First-principles data

At the DFT (r2SCAN) level, tetragonal PtRh2Co (P4/mmm, #123) shows a net magnetization of 0.73 T and a degree of spin polarisation at the Fermi energy of -23 %.

According to r2SCAN+rVV10, monoclinic C3H6Cl4CuN2O (P21/c, #14) has a mean Bader charge on copper atoms of 1.07 e, a mean Bader charge on carbon atoms of 0.71 e, a mean Bader charge on oxygen atoms of -1.20 e, a mean Bader charge on nitrogen atoms of -1.32 e, a mean Bader charge on hydrogen atoms of 0.45 e and a mean Bader charge on chlorine atoms of -0.50 e.

At the DFT (r2SCAN) level, Nb2RhAu (P4/mmm) shows a λ at the reflectance dip of 420 nm and a reflectivity at the dip of 52 %.

According to r2SCAN+U, rhombohedral VSc3Na4O8 (R-3m, #166) has an abs(CQ) for V of 10.2 MHz and a highest V NQR frequency of 2.18 MHz.

At the DFT (r2SCAN) level, rhombohedral Al3Zn (R-3m, #166) shows a main component Vzz of the EFG tensor at Zn of -2.02 ×10²¹ V/m², an asymmetry parameter of the electric field gradient at Zn of 0.00, an abs(CQ) for Zn of 5.95 MHz and a highest Zn NQR frequency of 1.79 MHz.

According to r2SCAN+U, monoclinic LuFe4Cm3O12 (Pm, #6) has a Lu 5d orbital occupancy per atom of 1.2, a Lu 5d-band center vs. VBM (occupied states) of -3.29 eV, a Lu 4f orbital occupancy per atom of 14, a Lu 4f-band center vs. VBM (occupied states) of -2.67 eV, a Fe 3d orbital occupancy per atom of 5.7 and a Fe 3d-band center vs. VBM (occupied states) of -5.65 eV.

At the DFT (r2SCAN) level, monoclinic GaZn2Ba8 (C2/m, #12) shows a first-neighbor distance r(Ba–Zn) of 3.30 Å and a first-neighbor distance r(Ba–Ga) of 3.53 Å.

According to hybrid DFT (HSE06), tetragonal PuBaRb2F8 (I-4m2, #119) has a calculated minimum direct band gap of 3.95 eV.

According to DFT (r2SCAN), triclinic AgRb6F8 (P-1, #2) has a ΔE to next VB (same spin) of 0.77 eV and a magnitude of the VBM offset between spin channels of 0.17 eV.

At the hybrid DFT (HSE06) level, CrV6Sb3O24 (R3) shows a calculated minimum direct band gap of 3.58 eV and a calculated Eg (with SOC) of 3.45 eV.

According to DFT (r2SCAN), orthorhombic Pt3Ni4Fe (Immm, #71) has a cell volume per atom of 12.7 Å³/atom.

According to hybrid DFT (HSE06), monoclinic Ca2O5S (C2/m, #12) has a calculated E_gap of 4.98 eV.

At the r2SCAN shifted to the HSE06 gap level, triclinic BiEu3O7 (P-1, #2) shows a static index of refraction (electronic only) of 2.17, an optical dielectric constant of 4.69, a refractive index at 589 nm of 2.34, a long-wavelength birefringence of 0.102, a birefringence at 589 nm of 0.122 and a direct absorption edge (α = 1 μm⁻¹) of 2.58 eV.

According to r2SCAN+U, monoclinic MoNaF4 (P21/c, #14) has an avg. Bader vol. (Na) of 8.4 Å3, an avg. Bader vol. (Mo) of 13.0 Å3 and an avg. Bader vol. (F) of 15.6 Å3.

According to DFT (r2SCAN), tetragonal ZnPtPd14 (P4/mmm, #123) has a resistivity–mean free path product along the worst axis of 9.68 ×10⁻¹⁶ Ω m² and a spin polarisation of the current of 0.0 %.

According to DFT (r2SCAN), hexagonal Sn3PdLa3Ge2 (P-62m, #189) has an ε2^inter(0.5 eV) of 101, an ε2^inter(0.75 eV) of 44, an ε2^inter(1 eV) of 25, an ε2^inter(1.25 eV) of 23, an ε2^inter(1.5 eV) of 28 and an ε2^inter(2 eV) of 22.